Simulation summary

We ran r2SCAN+rVV10 on Cu16Cd8Sn7MoTe32 (I-42m, no. 121) and found that its theoretical density is 6.09 g/cm^3, its E_hull (compound itself excluded from the hull) is 38 meV per atom and its cohesive energy per atom is 3.12 eV atom⁻¹.
We ran r2SCAN meta-GGA on Zr2Co2Zn (P4/mbm, no. 127) and found that its shear modulus of elasticity is 54 GPa and its Young's modulus is 142 GPa.
When V12CuGe3 (Pmmm, no. 47) is calculated with r2SCAN meta-GGA, the shear modulus of elasticity is 82 GPa and the Young's modulus is 209 GPa.
We ran r2SCAN meta-GGA on the (001) Ca5Pd2Sb surface (I4/mcm, no. 140) (remark: on the Sb side of (001), with the saddle 0.54 eV below the gas) and found that its energy barrier for dissociating gaseous H2S on the surface (r²SCAN) is 0.00 eV.
We ran r2SCAN meta-GGA on the (023) Zr4CuN2 surface (Cmcm, no. 63) and found that its work function Φ is 3.43 eV.
When AgMnF4 (P2_1/c, no. 14) is calculated with r2SCAN meta-GGA, the theoretical density is 5.09 g/cm^3, the E_hull (compound itself excluded from the hull) is -11 meV per atom and the cohesive energy per atom is 3.91 eV atom⁻¹.
We ran HSE06 hybrid DFT on Ba3CrO6 (Cmc2_1, no. 36) and found that its calculated lowest direct bandgap is 1.87 eV.
We ran r2SCAN meta-GGA on the (11-2) Y5Ge2O12 surface (C2/m, no. 12) and found that its surface energy σ is 0.88 J m⁻².
When a Co_{i} center in Cd4SeS3 (Pmn2_1, no. 31) is calculated with r2SCAN+rVV10, the excess volume of the cell with one added Co atom over the pristine cell is 13.0 Å3 and the change in total magnetic moment of the cell on adding one Co atom is 1.27 μB.
When Ti3Ni7 (C2/m) is calculated with OFR2, the calculated band gap E_g is 0.00 eV.
We ran the study of a defect (r2SCAN, against HSE06's band edges) on interstitial Hg in Hg3CdSe4 (Pmn21) and found that its E_form (mid-gap Fermi level, growth conditions favoring the defect) is -0.29 eV and its interstitial E_f at E_F = E_g/2 (elemental chemical potential) is -0.29 eV.
We ran r2SCAN meta-GGA on TlCuZrTe3 (Cmcm, no. 63) and found that its magnetization M is 0.00 μ_B/atom.